Calculated properties

N on Si's site with added H near the interface of SiO2 on Si0.75Ge0.25(001) strained to Si, z = 2.4 Å into Si0.75Ge0.25, with z = 0 at interface 1 by r2SCAN meta-GGA (remark: one site in one model; includes a wider rearrangement of the stack; not checked against measurements) → H binding energy (positive if bound) relative to interstitial H 8.3 Å into Si0.75Ge0.25, Fermi level at the Si0.75Ge0.25 VBM 1.53 eV, energy gained by moving H from an interstitial site 8.3 Å into Si0.75Ge0.25 to the bound site, EF at the gap centre of Si0.75Ge0.25 1.74 eV, H trapping energy relative to the H interstitial 8.3 Å into Si0.75Ge0.25 (positive = bound), EF = EC of Si0.75Ge0.25 1.35 eV